Calculated properties

strontium zinc germanide (Sr2Zn3Ge) [Pmm2], wavelength: 1000, thickness: 10 by r²SCAN => contrast of the reflectance between polarisations at 1000 nm 39 points